According to DFT (r2SCAN), O5 Sn1 W1 (Pm) has a unit cell dimension a of 3.792 angstrom, a b lattice parameter of 3.781 angstrom, a c lattice constant of 6.696 angstrom, a density of 6.677 g/cc, an average distance from each atom to its closest neighbor of 1.893 angstrom and an angle between the a and c axes of the conventional cell of 97.66 °.

At the HSE06@PBE level, GaAlSb2 (P3m1) shows a calculated minimum vertical band gap of 0.731 eV.

At the SevenNet-l3i5 (machine-learned potential) level, HfZr6TiN8 (P2/m) (-3% uniaxial strain along [010]) shows a volume per atom of 11.8 Å3/atom.

At the PBE+D3(BJ) level, InGa3TeSe3 (P3m1) (+2% uniaxial strain along [11-20]) shows a mean transverse strain ε_trans of -0.493 %.